Compound & Space group & Theory & Remark & Energy of mixing ΔE$_{mix}$ (reference states: In$_{2}$Al$_{2}$NP$_{3}$ and Ga$_{2}$Al$_{2}$NP$_{3}$, both in space group P3m1) [meV per atom] \\
\hline
In3GaAl4N2P6 & Cm & HSE06 & doubtful: it includes the strain energy of another functional's geometry & 38.48 \\